DFT-PBEsol gives Zr₃Ti₂TaN₆ in C2/m, No. 12 a lowest Γ-point phonon frequency excluding acoustic modes (imaginary reported as negative) of 129.7 cm^-1.
SOGGA predicts that In substituting for Cd in Rb2SrCdAs2 in P-4m2 (1 in 4) (remark: doubtful: it includes the strain energy of another functional's geometry) has a ΔE_sub of 0.3 eV.
DFT-HSE06 predicts that a Na₂UO₄(100) slab in Pbam, No. 55 (8.5 Å film) has an E_vac − E_CBM of 3.1 eV.
HISS predicts that a Ga₂SiSe(110) slab in I4̄2d, No. 122 (8.0 Å film) has a computed min. direct gap of 1.946 eV.
DFT-r2SCAN predicts that a Ta(Sc) center (8-fold site) in YSc₄Ir₅ in P4/mmm, No. 123 (1 in 16) has a unit cell dimension a of 3.169 angstrom, a length of lattice vector c of 17.13 angstrom, an average distance from the dopant site to its 8 nearest neighbors of 2.725 angstrom and a ΔV_atom/V_atom of 0.096 %.
mBEEF predicts that a sheet of AsP in C2/m (1 layer) (remark: doubtful: it includes the strain energy of another functional's geometry) has a formation energy from the elements of 0.0 eV atom⁻¹.
DFT-r2SCAN gives ordered BeHg₀.₅Zn₀.₅Se₂ in Cm, No. 8 a formation energy from the elements of -0.7 eV atom⁻¹.
DFT (LDA) predicts that an Au(In) center in B1 InP (1 in 27) (remark: doubtful) has a density of states within about 0.4 eV of the Fermi energy of 0.441 states/eV per atom.
DFT-r2SCAN predicts that a V(La)× center in a sheet of LaH₂Cl (72-atom cell) has a separation of the outermost nuclei along the surface normal of 7.216 angstrom.
vdW-DF2 predicts that an Ag₂PbBr₄(010) slab in C2/m, No. 12 (11.2 Å film) (remark: doubtful: it includes the strain energy of another functional's geometry) has a surface energy of 0.2 J/m^2.
HISS predicts that a 2D form of Hf₂VS₄Te₂ has a largest single-site spin moment (m_max) of 1.832 μ_B.
DFT (LDA) predicts that the (100) surface of CaRh2Ge2 in I4/mmm (4.1 Å film) has a WF of 4.5 eV.